a single Ru adatom on one layer of pseudomorphic Pd on Cu(100) was studied in RPBE (remark: not checked against measurements; the adatom is metastable, as it's lower once it enters or rearranges the surface; the adatom is partly embedded, or the surface buckles under it; probably depends on the cell's size; the added element's arrangement is assumed), where its hopping diffusion barrier in the easiest direction equals 0.645 eV and its barrier for exchange with a surface atom equals 0.747 eV. Within RPBE//rev-vdW-DF2, the reaction CF3C(O)2CHC(CF3)O* → hfac* + O* on Rh(211) (hfac: hexafluoroacetylacetonate) is found to have an activation barrier from the adsorbed reactant of 0.05 eV. Within r2SCAN+rVV10, a Si atom (bonded to O and 3 C) of intact adsorbed SiMe3(OMe) on clean α-Al2O3(0001) (θ = 0.73 nm⁻²) (remark: at best metastable, as a reacted form is lower) is found to have a bond length Si-O of 1.73 Å, a shortest bond length Si-C of 1.85 Å, a longest bond length Si-C of 1.86 Å and a height above the adsorbate-free surface's top heavy atom of 3.3 Å. Within r2SCAN+rVV10, the reaction Si-O + H2O → Si-OH + H-O of one molecule with one Si-O bond in amorphous SiO2 (densified) (transition structure for scission of a representative 1.61 Å bond in a 143° Si–O–Si bridge, target Si bound to 4 O, departing O to 2 Si) (remark: the glass is a bond-switching model) is found to have a Bader charge of the attacked Si of 3.27 e, a Bader charge of the leaving O of -1.52 e, a Bader charge of the molecule's O of -1.39 e and a Bader charge of the transferred H of 0.65 e. subsurface interstitial H under the Ir(111) surface (the most weakly bound atom of an adsorbed layer of 10.3 H atoms/nm² (6 per cell), with the others left on the surface, most stable site 2.15 to 4.3 Å deep) was studied in rev-vdW-DF2, where its height of H above the clean surface's top atoms equals -3.43 Å, its distance from H to the nearest Ir equals 1.89 Å, its distance from H to the nearest other H of the layer equals 5.11 Å and its Bader charge of H equals 0.00 e. Within r2SCAN+rVV10, the reaction Si-F + H2 → Si-H + HF of one molecule with one Si-F bond in fluorinated silica glass (SiOF) at 7 at.% F (simulated as Si36F8O68) (one 1.58 Å bond chosen for a low-energy final state, first coordination shell 1 F + 3 O around the attacked Si and 1 Si around the leaving F) (remark: the glass is a bond-switching model) is found to have a zero-point correction to the energy of the molecule beside the bond before it reacts (relative to the free gas and the empty glass) of 0.10 eV, a zero-point correction to the transition-state energy (relative to the free gas and the empty glass) of 0.14 eV and a zero-point correction to the reaction energy (from the free gas and the empty glass, with the by-product removed to the gas) of 0.15 eV. A Zn atom (bonded to 4 O at 1.96 to 2.00 Å) in amorphous InGaZnO4 generated with a cooling rate of 3 K/ps (non-defective cell, melt-quench realization 1) was studied in LAK on r2SCAN geometries (remark: such values missed their lab check; a learned potential made the glass), where its quadrupole coupling C_Q of ⁶⁷Zn equals 16.7 MHz. Within RPBE//r2SCAN+rVV10, the ligand transfer F* + SiCl4 → Cl* + SiFCl3, which hands Cl to a top Al atom (originally bonded to 6 F; already with 1 Cl in place of as many F) on α-AlF3(01-12) at its sixfold site (1.92 nm² cell) (remark: r2SCAN+rVV10 missed its lab check on barriers) is found to have an activation barrier (from the adsorbed state) of 2.13 eV, a transition-state energy (relative to the separated reactants) of 2.46 eV and a reverse barrier (from the adsorbed products) of 1.25 eV. The reaction C (second layer) + Si (top layer) → C (top layer) + Si (second layer) (direct exchange between the top two layers; the two bonded atoms swap places directly, with no adatom or vacancy to help) on clean Si(001)-2×1 at an in-plane strain of +1.5% (slab model with a 2.44 nm² lateral cell) was studied in HSE06-D3(BJ)//r2SCAN+rVV10 (remark: not checked against measurements; its electronic state is in doubt), where its reaction energy equals -0.74 eV. Within r2SCAN-D4//ωB97X-D3(BJ), the gas-phase protolysis ScCp3 + HI → ScCp2I + CpH (remark: the same calculation in ωB97M-V missed its lab check on transition metals' reaction enthalpies) is found to have a reaction enthalpy at 298 K of -91.8 kJ/mol. an unsupported 8-cation-layer (101) slab cleaved from ferroelectric o-HfO2 (Pca21) (polar axis ∥ c, HCl coverage of 3 per 36 Å² cell on each face, face signs from as-cut P) was studied in r2SCAN+rVV10 (remark: not checked against measurements; the film left that phase as it relaxed, and what it became depends on the search), where its mean cation Bader charge in cation layer 1 (counted from the polarization's positive face) equals 2.61 e, its mean cation Bader charge in cation layer 2 (counted from the polarization's positive face) equals 2.66 e, its mean cation Bader charge in cation layer 3 (counted from the polarization's positive face) equals 2.66 e, its mean cation Bader charge in cation layer 4 (counted from the polarization's positive face) equals 2.66 e, its mean cation Bader charge in cation layer 5 (counted from the polarization's positive face) equals 2.66 e and its mean cation Bader charge in cation layer 6 (counted from the polarization's positive face) equals 2.66 e. the product complex of the gas-phase reaction CoCp(CO)2 + SiCl(OSiH3)3 → CoCl(CO)2 + Si(OSiH3)3(cyclo[CHCHCHCHCH]) (singlet; second reactant: a molecular model of a chloride; surface modeled: silica) was studied in ωB97M-V//ωB97X-D3(BJ) (remark: not checked against measurements), where its enthalpy at 298 K relative to the separated reactants equals 97.8 kJ/mol. Within r2SCAN, a-Al2O3/a-SiO2 interface with a nearby oxygen vacancy (within a-SiO2, 1.7 Å beyond interface 1, first shell of 2 Si) (remark: one site in one model; a metastable level in HSE06; the same calculation in HSE06 missed its lab check) is found to have a transition level above valence band of amorphous Al2O3 (+1/0) of 1.50 eV. Within r2SCAN+SOC + Boltzmann transport with a constant mean free path, Zr5Pb3Sn in No. 193 (cell and coordinates from the r²SCAN meta-GGA) (remark: the same calculation in r2SCAN missed its lab check; so anisotropic that a polycrystal's value can lie far from the mean) is found to have an ordinary weak-field Hall coefficient at 295 K (negative if electron-like) (field along a) of 0.262 ×10⁻¹⁰ m³/C, an ordinary weak-field Hall coefficient at 295 K (negative if electron-like) (field along c) of 7.71 ×10⁻¹⁰ m³/C and an ordinary weak-field Hall coefficient at 295 K (negative if electron-like) (averaged over directions) of 2.75 ×10⁻¹⁰ m³/C. Ru(c-CH2CHCHCHCHCH)* → Ru* + c-CH2CHCHCHCHCH* on Ru(10-11) was studied in RPBE//rev-vdW-DF2 (remark: the barrier may be too low, as DFT didn't follow the whole path), where its activation barrier from the adsorbed reactant equals 0.77 eV. a TiO2/HfO2 superlattice (rutile phase, (100) stacking) (1 and 1 cation planes in turn, stress-free, space group Cmm2, the ideal rutile cell's axes) was studied in PBEsol (remark: not checked against measurements; the cell is polar, so this may be a frozen ferroelectric's response; its symmetry isn't settled; undoped rutile TiO2 comes out much too soft), where its ionic polarization from formal charges equals 22.5 μC/cm².